DFT results

Tin replacing titanium in delta-TiH2 (substitution level 1/16) was studied in DFT (PBEsol), where its substitution energy equals 4.7 eV. Within DFT (PBEsol), hafnium replacing titanium (5-fold site) in O9 Pb3 Ti2 Zr1 (space group Pm, no. 6) (substitution level 1/4) (remark: doubtful) is found to have a substitution energy of -1.2 eV. Within PET-OMat-S (machine-learned potential), Ge substituting for Al (site 1 of 5) in Al5As4Sb (space group R3m) (1 in 20) is found to have a substitution energy of 1.2 eV. Aluminum replacing silicon (site 2 of 3) in C4 Nb1 Si3 (space group P3m1, no. 156) (substitution level 1/12) was studied in r2SCAN meta-GGA, where its substitution energy equals 0.2 eV. Gallium replacing silicon in CsCl-type RuSi (space group Pm-3m, no. 221) (substitution level 1/16) was studied in PET-OMAD-S (machine-learned potential), where its substitution energy equals 0.4 eV. Within MACE-MPA-0 (machine-learned potential), germanium replacing silicon in C1 O4 Si1 (space group C222_1, no. 20) (substitution level 1/4) is found to have a substitution energy of 3.6 eV. Within DFT (PBE), S substituting for N (site 1 of 8) in Si5GeN8 (space group Pm) (1 in 16) is found to have a substitution energy of 3.5 eV. Manganese replacing titanium (site 2 of 2) in C1 Hf1 N2 Ti2 (space group Imm2, no. 44) (substitution level 1/10) was studied in PET-OMat-S (machine-learned potential), where its substitution energy equals 3.1 eV. Aluminum replacing lead in a sheet of Pb1 Sb2 Te4 (substitution level 1/4) was studied in MS2 (remark: doubtful: it includes the strain energy of another functional's geometry), where its substitution energy equals 0.6 eV. Germanium replacing aluminum in ordered In0.5GaAl0.5O3 (space group R3, no. 146) (substitution level 1/4) was studied in r2SCAN meta-GGA, where its substitution energy equals 5.7 eV. Within DFT (PBEsol), germanium replacing gallium in ordered Cd0.5Zn0.5Ga2O4 (space group F-43m, no. 216) (substitution level 1/8) is found to have a substitution energy of 1.7 eV. Within DFT-LDA, phosphorus replacing carbon in C1 Cr3 N3 Ta1 (space group P3m1, no. 156) (substitution level 1/4) is found to have a substitution energy of 0.6 eV. Silver replacing platinum (11-fold site) in Pt2 Si1 (space group P31m, no. 157) (substitution level 1/18) was studied in r2SCAN meta-GGA (remark: doubtful: it includes the strain energy of another functional's geometry), where its substitution energy equals 0.4 eV. Sn substituting for Ga in beta-GaS (space group P63/mmc) (under +1% of biaxial strain in the (0001) plane, 1 in 16) was studied in PBE+D3 (remark: doubtful: it includes the strain energy of another functional's geometry), where its substitution energy equals 1.9 eV. Mercury replacing indium (6-fold site) in Ga1 In1 O3 (space group Cm, no. 8) (substitution level 1/6) was studied in r2SCAN meta-GGA (remark: doubtful: it includes the strain energy of another functional's geometry), where its substitution energy equals 5.2 eV. Bi substituting for Sn in SnSi4C5 (space group P3m1) (1 in 4) was studied in r2SCAN meta-GGA (remark: doubtful: it includes the strain energy of another functional's geometry), where its substitution energy equals 3.3 eV. Within MACE-MPA-0+D3(BJ) (machine-learned potential), arsenic replacing sulfur (site 3 of 3) in ordered HfS1.5Se0.5 (space group P3m1, no. 156) (substitution level 1/12) is found to have a substitution energy of 2.5 eV. Within r2SCAN+D3(BJ)-ATM, fluorine replacing oxygen in O2 Ti1 (space group P3_121, no. 152) (substitution level 1/18) (remark: doubtful: it includes the strain energy of another functional's geometry) is found to have a substitution energy of 0.8 eV. Thallium replacing tin in ordered Sn0.125Ge0.875 (space group Amm2, no. 38) (substitution level 1/4) was studied in MACE-MPA-0 (machine-learned potential), where its substitution energy equals 0.9 eV. Indium replacing silicon in ordered Si0.5Ge0.5 (space group P3m1, no. 156) (substitution level 1/18) was studied in revTPSS (remark: doubtful: it includes the strain energy of another functional's geometry), where its substitution energy equals 0.8 eV. Within AM05, Nb substituting for Ta in VTaC2 (space group R-3m) (1 in 7) (remark: doubtful: it includes the strain energy of another functional's geometry) is found to have a substitution energy of 0.3 eV. Within DFT (PBEsol), boron replacing carbon in C1 Nb1 Ta1 (space group P3m1, no. 156) (substitution level 1/9) is found to have a substitution energy of 0.7 eV. Bromine replacing sulfur in Mg3 S2 Se1 (space group C2/m, no. 12) (in-plane biaxial strain of +2%, (11-20) orientation (pseudocubic {110}), 1-in-8 substitution) was studied in PBE+D3(BJ) (remark: doubtful: it includes the strain energy of another functional's geometry), where its substitution energy equals 1.9 eV. Within WC, cadmium replacing gold (2-fold site) in Au2 P3 (space group C2/m, no. 12) (substitution level 1/12) (remark: doubtful: it includes the strain energy of another functional's geometry) is found to have a substitution energy of 0.5 eV.